Computed values

Crystal  Space group  System  observed  Theory  net magnetic moment μ [Bohr magnetons per atom]
orthorhombic BaMnO2  Cmcm  -  -  PBEsol  0.90
monoclinic RbFeTe2  C2/c  -  -  r2SCAN+rVV10  0.00
monoclinic BaMnSO  P2_1/m  -  -  PBEsol+U  0.00
tetragonal MnCd3Se4  P-42m  on the lattice of MnHg3Se4  -  HISS  0.00
cubic V6ZnAu  Pm-3  -  -  LDA  0.00
Zr2FeHg  P4/mmm  -  -  MN12-SX  0.16
orthorhombic MnNi5  Cmmm  +1.12% shear strain between [100] and [010]  -  r2SCAN  1.17
rhombohedral lanthanum orthoferrite  -  -2% uniaxial strain along [0001]  unstrained LaFeO3 (orthorhombic perovskite, Pnma): saturation moment per atom = 0.0088 μB (single crystal, in a saturating field, weak ferromagnetic moment of canted antiferromagnet, bulk)  PBEsol  0.57